Calculated properties

| Crystal | Symmetry | System | Functional | Remark | Result |
|---|---|---|---|---|---|
| cubic calcium metasilicate perovskite | - | (110) plane strained biaxially by +4.5%, remaining dimensions unchanged | optPBE-vdW | - | lowest optical phonon frequency at Γ (imaginary shown as negative) 93.11 cm⁻¹ |
| FrCs₂I₃Br₆ | C2/m | with the lattice vectors of FrCs₂I₃Cl₆ | DD-RSH-CAM | - | calculated bandgap energy 3.75 eV |
| Ga₄AlP₂As₃ | R3m | - | SevenNet-l3i5 (machine-learned potential) | - | bulk modulus B 66 GPa |
| LaHS2 | P21/m | - | PBEsol | doubtful | hole conductivity effective mass (directional harmonic mean) 0.714 mₑ |
| MgLaMn₂Al | F222 | - | LDA | - | magnetic moment per atom 0.44 μB per atom |
| RuAgZnSn | F4̄3m | with the lattice vectors of RuRhZnSn | r2SCAN | doubtful: differences from other cells or methods may come from unequal k-meshes, smearings or other settings | lowest optical phonon frequency at Γ (imaginary shown as negative) 147.1 cm⁻¹ |
| CsCl-type NiMn | - | uniaxial strain ε = +3% along [001] | rMS-RPBEl | - | DOS within ~0.2 eV of E_F 0.477 states/eV per atom; average band velocity magnitude at E_F 4.590 10⁵ m/s; spin polarization near the Fermi level -27.50 %; largest atomic spin magnetic moment 3.745 μ_B; strain energy per atom -2.613 meV/atom; σ (uniaxial, tension positive) -0.984 GPa |
| Ga₂AlAs₃ | C222 | - | PBEsol | - | V/N 22.7 Å3/atom |